Crystal	Symmetry	Theory	Result
BaF₂SSr	P3m1, No. 156	DFT-r2SCAN	density ρ 4.29 g/cm3; E_hull (compound itself excluded from the hull) 47 meV atom⁻¹; E_coh per atom 5.16 eV atom⁻¹
(210) tetraarsenic trisulfide surface	Pnma, No. 62	r²SCAN+rVV10	surface energy σ 0.17 J/m²
ordered Hg₀.₂₅Zn₀.₇₅SiAs₂	P222₁, No. 17	DFT-r2SCAN	enthalpy of formation -0.21 eV atom⁻¹
Pd2CuAg	P4/mmm	DFT-r2SCAN	B0 153 GPa
(112) AlCaPdSi₂ surface	I-4m2, No. 119	DFT-r2SCAN	surface energy σ 1.08 J/m²
Ba₄O₁₂W₂Zr	R-3m, No. 166	DFT-r2SCAN	total magnetic moment per atom 0.00 μB/atom
GdGe39AsSe32S7	P1	DFT-r2SCAN	density ρ 4.89 g/cm3; E_hull (compound itself excluded from the hull) 96 meV atom⁻¹; E_coh per atom 3.46 eV atom⁻¹
Ni₇Si	Fm-3m, No. 225	DFT-PBEsol	enthalpy of formation -0.24 eV atom⁻¹
(110) ordered In₀.₈₇₅Al₀.₁₂₅As surface	F-43m, No. 216	the study of adsorption in HSE06+D4 (starting from r²SCAN+rVV10's structures)	adsorption energy of oxygen from HSE06 with the D4 dispersion correction 0.25 eV; adsorption energy of sulfur from HSE06 with the D4 dispersion correction -0.27 eV; ΔE_O* − ΔE_S* at the HSE06-D4 level 0.52 eV
(10-1) AlAsBBiO₆ surface	P1, No. 1	DFT-r2SCAN	surface energy σ 0.69 J/m²
Al₂₃B₅₀	P-1, No. 2	DFT-r2SCAN	shear modulus μ 125 GPa; Young's modulus 308 GPa
TiSi2O6	C2	DFT-r2SCAN	shear modulus μ 26 GPa; Young's modulus 57 GPa